Sr2GaIrO6 [C2/m] | r²SCAN | ρ_calc: 7.41 g/cm^3 | signed distance to the hull of all other phases (positive above): 18 meV atom⁻¹ | cohesive energy Ec: 5.18 eV per atom | DOS at the Fermi level: 0.35 per eV per atom
Ti2GeN [P6_3/mmc, hexagonal] | r²SCAN | volume per atom: 12.7 Å3/atom
orthorhombic GdMnO3 | r2SCAN+U+rVV10 | bulk modulus B0: 172 GPa [measured: bulk modulus = 190 GPa (orthorhombic, synchrotron XRD)]
SrCa3V12O32 [C2/m, monoclinic] | HSE06 | formation energy per atom: -2.65 eV per atom
cubic BaSnO3 [Pm-3m, cubic], (100) facet | band alignment in G0W0 (on r2SCAN's bands) (remark: from the mean of two faces 2.0 eV apart) | IP (G0W0): 6.28 eV | electron affinity χ at the G_0W_0 level: 3.16 eV [measured: BaSnO3 (Pm-3m): ionisation energy = 7.01 eV, electron affinity = 3.91 eV]
KCuTe2 [P4/nmm] | r2SCAN+rVV10 | formation energy per atom: -0.56 eV per atom
Sr3MoO6 [R-3, rhombohedral] | r²SCAN | volume per atom: 15.9 Å3/atom
B2 HfRu [Pm-3m, cubic] | r2SCAN+rVV10 | ρ_calc: 13.90 g/cm^3 | signed distance to the hull of all other phases (positive above): -292 meV atom⁻¹ | cohesive energy Ec: 7.56 eV per atom | DOS at the Fermi level: 0.17 per eV per atom
SrCaLaBiO6 [Pc, monoclinic] | r²SCAN | bulk modulus B0: 119 GPa
Sc3AsS [Pnma] | r²SCAN (remark: the magnetic order is undecided) | magnetic moment per atom: 0.00 μB/atom
Pd8Pb [I4/mmm] | r²SCAN | computed Eg: 0.00 eV
Na2Mg(CO3)2 [R-3, rhombohedral] | G0W0 from r2SCAN | computed lowest direct energy gap at the G0W0 level including spin–orbit interaction: 8.94 eV | computed G0W0+SOC direct–fundamental gap difference: 0.11 eV
D019 Co3Pt [P6_3/mmc, hexagonal], (20-21) facet | r²SCAN | vacuum work function: 4.85 eV
KTe2F9 [P-1, triclinic] | r2SCAN+rVV10 | volume per atom: 15.3 Å3/atom
ScCuIn2 [I4/mmm, tetragonal], (114) facet | r2SCAN+rVV10 | surface energy per unit area: 1.27 J m-2
Y2Rh2Zn [Immm], (001) surface | RPA, on RPBE's structures | adsorption energy ΔE_ads of O at the random-phase approximation (RPA) level: -2.16 eV
Zn2SnO4 [P4122] | HSE06 | volume per atom: 11.6 Å3/atom
BaSrTi2O6 [P4/mmm] | HSE06 | minimum direct CB1–CB2 splitting near the CBM (HSE06, up to 5 eV): 0.00 eV
SrPd4Si2 [P4_2/mnm, tetragonal] | r²SCAN | magnetic moment per atom: 0.00 μB/atom
Mg6ZrS8 [Fm-3m] | r2SCAN, for its lowest face | surface formation energy per unit area: 0.51 J m-2
AgP [F-43m, cubic] | r²SCAN | ρ_calc: 5.29 g/cm^3 | cohesive energy Ec: 2.51 eV per atom | DOS at the Fermi level: 0.694 per eV per atom
ScAu2In [Fm-3m], compare: mixture | RPBE against the same mixture relaxed again | energy above the competing-phase mixture (RPBE): 11 meV atom⁻¹
In3Ga5O12 [Ia-3d, cubic], arsenic in an interstitial position (As_i) | the study of a defect (r2SCAN, against HSE06's band edges) | ΔHf of the defect at EF = E_VBM + Eg/2 in its most favorable growth limit: 0.68 eV | interstitial formation energy at mid-gap (elemental reference): 0.68 eV
MnFe2Sn3 [Cmmm, orthorhombic] | r²SCAN | magnetic moment per atom: 1.26 μB/atom
defect chalcopyrite HgGa2S4 [I-4, tetragonal] | HSE06 | computed Eg: 2.70 eV [measured: band gap = 2.84 eV (300 K, same data interpreted as direct gap, unpolarized, optical measurements)]
ThMn2Ge2 [I4/mmm] | r²SCAN | volume per atom: 18.9 Å3/atom
LiCu2Ge [Fm-3m] | r²SCAN | bulk modulus B0: 103 GPa
Ti6CN2 [P4_2/mnm, tetragonal], (101) facet | r²SCAN | vacuum work function: 3.14 eV
PbMg7Hg8O16 [C2/m, monoclinic] | GGA-PBEsol | ρ_calc: 8.28 g/cm^3 | signed distance to the hull of all other phases (positive above): 25 meV atom⁻¹
Sc2MgO [R-3m, rhombohedral], nitrogen in an interstitial position (N_i) | r²SCAN (remark: with one O atom pushed out of its site) | relaxation volume Ω_rel of an interstitial nitrogen atom: 8.6 Å^3
cubic CsK2Sb | r2SCAN+rVV10 | computed Eg (direct): 1.71 eV [measured: band gap = 1.0 eV (cubic, p-type photocathode)]
Ag2H3C6O4SCl [P2_1/c, monoclinic] | HSE06 | computed Eg: 3.11 eV